First-principles data

rev-vdW-DF2//r²SCAN+rVV10 run on atomic H adsorbed on a free sheet of graphene, coverage 0.77 per nm² (remark: not checked against measurements) finished: binding energy to the surface (negative if bound) = -0.94 eV, E(adsorbate/surface) − E(surface) − ½E(H₂) = 1.49 eV
HSE06-D3//r²SCAN+rVV10 run on ZrCp(NMe2)3 adsorbed on α-cristobalite SiO2(101) with 4.9 single silanols per nm², coverage 0.61 per nm², intact (remark: the same calculation in r2SCAN+rVV10 missed its lab check; at best metastable, as a reacted form is lower in r2SCAN+rVV10) finished: binding energy to the surface (negative if bound) = -1.17 eV